Cs$_{2}$AuBi in Cmcm, biaxial ε$_{∥}$ = +1.5%, (001) plane
functional: DD-RSH-CAM
computed band gap E$_{g}$: 1.40 eV

Fe$_{2}$B (iron hemiboride) in I4/mcm, (001) plane strained biaxially by +2.4%, remaining dimensions unchanged
functional: PBEsol
computed band gap E$_{g}$: 0.00 eV
expt.: unstrained Fe2B (I4/mcm): band gap 0 eV (a metal, no gap)

HfTe in P-6m2
functional: HSE06
computed band gap E$_{g}$: 0.00 eV

Ta$_{4}$Ir$_{3}$ in P6/mmm
functional: PBEsol
computed band gap E$_{g}$: 0.00 eV